First-principles data

| Compound | Symmetry | System | Theory | Average DOS within approximately ±0.2 eV of the Fermi level [states/eV per atom] |
|---|---|---|---|---|
| dihafnium silicide (Hf2Si) | No. 140 | under biaxial strain of -1.2% in the (001) plane | SCAN | 0.403 |